Calculated properties

amorphous In-Ga-Zn-O (In:Ga:Zn = 2:1:3), O atom (bonded to 1 In, 1 Ga and 1 Zn at 1.82 to 2.09 Å), sample 7, generated by quenching, no defect introduced / r2SCAN meta-GGA (remark: such values missed their lab check; a learned potential made the glass) / electric quadrupole coupling constant C_Q of the O-17 nucleus: 4.83 MHz / quadrupolar asymmetry: 0.33